the dissociative (e,2e) reaction of gas-phase SO leading to O⁺ and atomic S was studied in ωB97M-V//ωB97X-D3(BJ) (remark: not checked against measurements; unsure, as CCSD(T) disagrees), where its thermochemical threshold energy at 0 K equals 19.19 eV. the gas-phase dissociative ionization e⁻ + InF3(PMe3) → InF2(PMe3) + F⁺ + 2 e⁻ was studied in B2GP-PLYP-D3(BJ)//ωB97X-D3(BJ) (remark: not checked against measurements), where its thermochemical threshold energy at 0 K equals 22.20 eV. SiBrI2⁺ formation from gas-phase SiBr2I2 (e⁻ + SiBr2I2 → SiBrI2⁺ + Br + 2e⁻) was studied in PBE0-D3(BJ)//ωB97X-D3(BJ) (remark: not checked against measurements), where its thermochemical threshold energy at 0 K equals 10.97 eV. Within PBE0-D3(BJ)//ωB97X-D3(BJ), InHF⁺ formation from gas-phase InH2F (e⁻ + InH2F → InHF⁺ + H + 2e⁻) (remark: not checked against measurements) is found to have a thermochemical threshold energy at 0 K of 10.51 eV. Within PBE0-D3(BJ)//ωB97X-D3(BJ), the gas-phase dissociative electron attachment e⁻ + TeO2(OH)2 → TeO2(OH)⁻ + OH (remark: not checked against measurements) is found to have a thermochemical threshold energy at 0 K of -1.25 eV. the electron-attachment-induced fragmentation of vapor-phase SnHF2 into SnHF⁻ and neutral F was studied in B2GP-PLYP-D3(BJ)//ωB97X-D3(BJ) (remark: not checked against measurements), where its thermochemical threshold energy at 0 K equals 2.33 eV. the gas-phase dissociative electron attachment e⁻ + RuH(CO) → Ru(CO)⁻ + H was studied in PBE0-D3(BJ)//ωB97X-D3(BJ) (remark: not checked against measurements), where its thermochemical threshold energy at 0 K equals 1.68 eV. Within r²SCAN-D4//ωB97X-D3(BJ), the gas-phase dissociative ionization e⁻ + SiMe3(dmae) → SiMe2(dmae)⁺ + CH3 + 2 e⁻ (dmae: 2-dimethylaminoethoxo) (remark: not checked against measurements) is found to have a thermochemical threshold energy at 0 K of 7.56 eV. Within B2GP-PLYP-D3(BJ)//ωB97X-D3(BJ), the gas-phase ion-pair dissociation e⁻ + GeHCl → GeH⁺ + Cl⁻ + e⁻ (remark: not checked against measurements) is found to have a thermochemical threshold energy at 0 K of 8.22 eV. Within r²SCAN-D4//ωB97X-D3(BJ), the GeFBr2 + Br⁺ + 2e⁻ channel in the electron ionization of gas-phase GeFBr3 (remark: not checked against measurements) is found to have a thermochemical threshold energy at 0 K of 14.93 eV. the gas-phase dissociative electron attachment e⁻ + HtBu-amd → (CH3)2CNHC(CH3)NC(CH3)3 + CH3⁻ (parent molecule: N,N'-di-tert-butylacetamidine) was studied in r²SCAN-D4//ωB97X-D3(BJ) (remark: not checked against measurements), where its thermochemical threshold energy at 0 K equals 3.21 eV. the electron-impact fragmentation of NCO gas into the anion CN⁻ and the atomic cation O⁺ (parent molecule: the neutral radical of the isocyanato ligand) was studied in B2GP-PLYP-D3(BJ)//ωB97X-D3(BJ) (remark: not checked against measurements), where its thermochemical threshold energy at 0 K equals 15.55 eV. the gas-phase dissociative ionization e⁻ + Al(tBu)Cl2 → AlCl2 + tBu⁺ + 2 e⁻ was studied in CCSD(T)//ωB97X-D3(BJ) (remark: not checked against measurements), where its thermochemical threshold energy at 0 K equals 9.88 eV. TaCl⁺ formation from gas-phase TaClBr (e⁻ + TaClBr → TaCl⁺ + Br + 2e⁻) was studied in B2GP-PLYP-D3(BJ)//ωB97X-D3(BJ) (remark: not checked against measurements; a ground state's spin is unsure), where its thermochemical threshold energy at 0 K equals 11.94 eV. the gas-phase dissociative ionization e⁻ + SiCpCl → SiCl + Cp⁺ + 2 e⁻ was studied in ωB97M-V//ωB97X-D3(BJ) (remark: not checked against measurements), where its thermochemical threshold energy at 0 K equals 11.55 eV. Within PBE0-D3(BJ)//ωB97X-D3(BJ), the gas-phase dissociative ionization e⁻ + Nb(NMe2) → Nb + NMe2⁺ + 2 e⁻ (remark: not checked against measurements; a ground state's spin is unsure; the ion is taken intact, though it has a lower isomer) is found to have a thermochemical threshold energy at 0 K of 12.06 eV. the gas-phase dissociative electron attachment e⁻ + Ta(NtBu)F2 → Ta(NtBu)F⁻ + F was studied in ωB97M-V//ωB97X-D3(BJ) (remark: not checked against measurements), where its thermochemical threshold energy at 0 K equals 5.22 eV. the dissociative (e,2e) reaction of gas-phase IrH leading to H⁺ and atomic Ir was studied in PBE0-D3(BJ)//ωB97X-D3(BJ) (remark: not checked against measurements; includes a large, rough spin-orbit shift), where its thermochemical threshold energy at 0 K equals 16.60 eV. Within B2GP-PLYP-D3(BJ)//ωB97X-D3(BJ), the electron-attachment-induced fragmentation of vapor-phase RuO3F2 into RuO3F⁻ and neutral F (remark: not checked against measurements) is found to have a thermochemical threshold energy at 0 K of -2.44 eV. Within CCSD(T)//ωB97X-D3(BJ), the gas-phase ion-pair formation e⁻ + ClO3F → ClO3⁺ + F⁻ + e⁻ (remark: not checked against measurements) is found to have a thermochemical threshold energy at 0 K of 10.28 eV. Within r²SCAN-D4//ωB97X-D3(BJ), the electron-attachment-induced fragmentation of vapor-phase RuOBr4 into RuBr4⁻ and neutral O (remark: not checked against measurements; a ground state's spin is unsure) is found to have a thermochemical threshold energy at 0 K of -0.11 eV. Within PBE0-D3(BJ)//ωB97X-D3(BJ), the gas-phase dissociative electron attachment e⁻ + Si(OMe)3(OCH2CF3) → Si(OMe)2(OCH2CF3) + OCH3⁻ (remark: not checked against measurements) is found to have a thermochemical threshold energy at 0 K of 3.67 eV. the gas-phase dissociative electron attachment e⁻ + SbH → Sb⁻ + H was studied in PBE0-D3(BJ)//ωB97X-D3(BJ) (remark: not checked against measurements), where its thermochemical threshold energy at 0 K equals 1.41 eV. the gas-phase dissociative ionization e⁻ + WHF5 → WHF4⁺ + F + 2 e⁻ was studied in ωB97M-V//ωB97X-D3(BJ) (remark: not checked against measurements), where its thermochemical threshold energy at 0 K equals 13.27 eV. Within r²SCAN-D4//ωB97X-D3(BJ), the gas-phase dissociative ionization e⁻ + HfCp2(OMe) → HfCp(OMe)⁺ + Cp + 2 e⁻ (remark: not checked against measurements) is found to have a thermochemical threshold energy at 0 K of 10.14 eV. Within CCSD(T)//ωB97X-D3(BJ), the gas-phase dissociative ionization e⁻ + GeF2(NH2)2 → GeF(NH2)2 + F⁺ + 2 e⁻ (remark: not checked against measurements) is found to have a thermochemical threshold energy at 0 K of 23.02 eV. the gas-phase ion-pair formation e⁻ + MoCl2(NCMe)2 → MoCl(NCMe)2⁺ + Cl⁻ + e⁻ (NCMe: acetonitrile) was studied in PBE0-D3(BJ)//ωB97X-D3(BJ) (remark: not checked against measurements), where its thermochemical threshold energy at 0 K equals 6.08 eV. the gas-phase dissociative electron attachment e⁻ + HfCl2(OMe) → HfCl(OMe)⁻ + Cl was studied in PBE0-D3(BJ)//ωB97X-D3(BJ) (remark: not checked against measurements), where its thermochemical threshold energy at 0 K equals 4.46 eV. the gas-phase dissociative ionization e⁻ + Ti(NMe2)4 → Ti(NMe2)3⁺ + NMe2 + 2 e⁻ was studied in B2GP-PLYP-D3(BJ)//ωB97X-D3(BJ) (remark: not checked against measurements), where its thermochemical threshold energy at 0 K equals 8.93 eV. the gas-phase dissociative electron attachment e⁻ + GeCl4(NH3) → GeCl3(NH3) + Cl⁻ was studied in ωB97M-V//ωB97X-D3(BJ) (remark: not checked against measurements), where its thermochemical threshold energy at 0 K equals -0.21 eV. Within r²SCAN-D4//ωB97X-D3(BJ), the gas-phase ion-pair formation e⁻ + SnH2(NMe2)2 → SnH(NMe2)2⁺ + H⁻ + e⁻ (remark: not checked against measurements) is found to have a thermochemical threshold energy at 0 K of 8.49 eV. Within CCSD(T)//ωB97X-D3(BJ), the SiFClBr + Cl⁺ + 2e⁻ channel in the electron ionization of gas-phase SiFCl2Br (remark: not checked against measurements) is found to have a thermochemical threshold energy at 0 K of 17.66 eV.